Simulation summary

With derived from HSE06, and from the study of self-trapping (r2SCAN, with the carrier's self-interaction removed), with any spin-orbit correction, we obtain for rhombohedral Al$_4$F$_{24}$InK$_2$Na$_3$Rb$_6$ (space group R$\bar{3}$m) a theoretical band gap, with any spin-orbit shift, less the depth of the self-trapped hole's level of 1.68 eV. Calculations on the (211) surface of CuTa2O6 (space group Immm) with r2SCAN+U yield a surface energy of 1.33 J/m2. With r2SCAN+rVV10, we obtain for cubic In (space group P4$_1$32) a formation energy of 0.03 eV/atom. Calculations on monoclinic MoO$_2$Sn (space group C2/m) with r²SCAN yield a density of 6.99 g/cm³. Calculations on the (100) surface of Ag2SiTe3 (space group Cmc21) with r²SCAN yield an ionization energy of 5.07 eV. With r²SCAN, we obtain for the (0 1 0) surface of monoclinic Ca$_2$DyO$_6$Ta (space group Pc) (against: GaAs) (remark: 4f levels left out) a semilocal ionisation energy of 6.46 eV and a semilocal electron affinity of 1.48 eV. Calculations on Ni2P (space group Pnma) with r²SCAN yield a net magnetic moment of 0.00 μB/atom. With r2SCAN+rVV10, we obtain for trigonal CsIn$_{11}$Ni$_9$Rb (space group P$\bar{3}$m1) a net magnetic moment of 0.00 μB/atom.